Calculated properties

one N atom replacing one O atom in amorphous In-Ga-Zn oxide (In:Ga:Zn atomic ratio 10:1:1), at the oxygen site with four indium nearest neighbours at 2.09, 2.15, 2.26 and 2.42 Å prior to defect formation / HISS (remark: a learned potential made the glass; not checked against measurements, and a related check on crystals missed; one site in one model) / ΔE for filling V_O with ½N₂ (q = 0 → -1, EF = E_CBM, negative if favorable) 0.31 eV / ΔE for filling V_O with ½N₂ (q = +2 → -1, EF = E_CBM, negative if favorable) -0.26 eV